{"formula": "rhombohedral ordered Ge0.5Si3.5C", "sg": "R3m, #160", "xc": "optB88-vdW", "density of states within about 0.2 eV of the Fermi level [states/eV per atom]": 0.093}
{"formula": "AgSbSe", "sg": "Pnma", "xc": "HSE06", "theoretical smallest direct gap [eV]": 0.622}
{"formula": "Y3Se2SF3", "sg": "R32", "xc": "r2SCAN", "hole mass (harmonic mean over directions) [m_e]": 0.568, "highest zone-centre vibration of the computed cell [cm⁻¹]": 364.4, "energy of mixing from YSeF and YSF in the P-6m2 structure [meV/atom]": 6.736}
{"formula": "tetragonal NbTiSb", "sg": "P4/nmm, #129", "xc": "HSE12s", "theoretical band gap [eV]": 0.0}
{"formula": "cubic TiNb3CN3", "sg": "Pm-3m, #221", "xc": "HSE06", "bulk modulus [GPa]": 333}
{"formula": "orthorhombic SrMgZn2Ga", "sg": "Imm2, #44", "xc": "WC", "formation energy [eV/atom]": -0.3}
{"formula": "InGa3SbAs3", "sg": "Pm", "xc": "PBEsol", "shear modulus (Hill average) [GPa]": 33.20, "Young's modulus (Hill average) [GPa]": 84.08, "highest zone-centre vibration of the computed cell [cm⁻¹]": 254.1, "energy of mixing from InGa3Sb4 and InGa3As4 in the Pm structure [meV/atom]": 4.184, "Poisson's ratio (Hill average)": 0.267, "Vickers hardness (empirical estimate) [GPa]": 5.013}
{"formula": "Zr4RuRh", "sg": "P4/mmm", "xc": "PBEsol", "lowest optical phonon at the zone centre (negative if imaginary) [cm⁻¹]": 71.43, "resistivity from phonons at 300 K (in the basal plane) [μΩ cm]": 21.28, "resistivity from phonons at 300 K (along c) [μΩ cm]": 50.42, "electron-phonon coupling constant λ": 0.374, "electrons' mean free path at 300 K [nm]": 5.744}